Calculations on LaSc2NiIr2Sn3 (Amm2) with r2SCAN yield a DOS at EF with SOC of 0.41 per eV per atom.
Calculations on tetragonal Ru3FeTa4 (I4/mmm) with r2SCAN yield a DOS at EF with SOC of 0.68 per eV per atom and a cohesive energy with SOC of 6.94 eV per atom.
With r2SCAN, we obtain for tetragonal InPtRhHf (I-4m2) a DOS at EF with SOC of 0.18 per eV per atom.
With r2SCAN, we obtain for tetragonal AuRh4Ti3 (P4/mmm) a DOS at EF with SOC of 0.50 per eV per atom.
Calculations on rhombohedral AuCo2Sc4 (R-3m) with r2SCAN yield a DOS at EF with SOC of 0.49 per eV per atom.
With r2SCAN, we obtain for tetragonal AuPd4Sr2As3 (P-4m2) a DOS at EF with SOC of 0.44 per eV per atom.
With r2SCAN, we obtain for rhombohedral Sn2Zn2Mg2Ba (R-3m) a DOS at EF with SOC of 0.21 per eV per atom.
Calculations on monoclinic Nb4HfCo2Se12 (C2/m) with r2SCAN+rVV10 yield a DOS at EF with SOC of 0.17 per eV per atom.